DFT results

Compound  Symmetry  Case  Functional  out-of-plane strain ε<sub>⊥</sub> for the (0001) orientation [%]
GeBi2Sb2Se7  P3m1  -0.5% biaxial strain in the (0001) plane  rVV10  0.499
LaCeO<sub>3</sub>  #156  (0001)-plane biaxial strain: +0.8%  PBEsol  -1.033
NiAs-type molybdenum mononitride  #194  (0001)-plane biaxial strain: +0.75%  PBEsol  -0.435
Ti<sub>2</sub>VTa<sub>2</sub>C<sub>5</sub>  #166  (0001)-plane biaxial strain: +0.75%  r2SCAN  -0.438
CdHgTe<sub>2</sub>  #156  (0001)-plane biaxial strain: -1%  PBEsol  0.798
Sc2In2AlN5  R3m  -0.8% biaxial strain in the (0001) plane  PBEsol  0.386
calcite-type gallium borate  #167  (0001)-plane biaxial strain: -1.2%  r2SCAN  0.963
Ge3Ga2Te6  R3m  +1% biaxial strain in the (0001) plane  rev-vdW-DF2  -1.220
palmierite-type Sr<sub>3</sub>P<sub>2</sub>O<sub>8</sub>  -  (0001)-plane biaxial strain: +1.6%  LDA  -0.889
GeBiSbS<sub>4</sub>  #160  (0001)-plane biaxial strain: +2%  rev-vdW-DF2  -2.190
ScIn<sub>4</sub>GaN<sub>6</sub>  #156  (0001)-plane biaxial strain: +1%  LDA  -0.960
HfSiC<sub>2</sub>  #156  (0001)-plane biaxial strain: +3%  PBE  -1.575
GeBi<sub>2</sub>Sb<sub>2</sub>Te<sub>7</sub>  #164  (0001)-plane biaxial strain: +0.5%  rev-vdW-DF2  -0.621
AlBN<sub>2</sub>  #160  (0001)-plane biaxial strain: +2%  r2SCAN  -0.559
GaSc<sub>3</sub>O<sub>6</sub>  #146  (0001)-plane biaxial strain: -0.5%  r2SCAN  0.459
Ga<sub>3</sub>N<sub>2</sub>P  #156  (0001)-plane biaxial strain: -2%  PBEsol  1.097